DFT results

When P at an interstitial site (Pᵢ) in 3C-carborundum in F4̄3m, no. 216 (charge state +5, free-carrier scattering neglected, defect concentration 1 × 10²⁰ cm⁻³) is calculated with HSE06 (partly with r2SCAN force constants) + T-matrix and Boltzmann transport (remark: the same calculation in r2SCAN missed its lab check on dopants that give free carriers; the defect's scattering is probably a little low; may not be converged in the phonon mesh), the lattice thermal conductivity at 200 K is 418 W/(m K), the lattice thermal conductivity at 400 K is 203 W/(m K) and the lattice thermal conductivity at 600 K is 140 W/(m K).